First-principles data

formula	theory	structural energy difference relative to the C2 form [meV per atom]
stishovite (SiO2)	BLYP+D4	21.47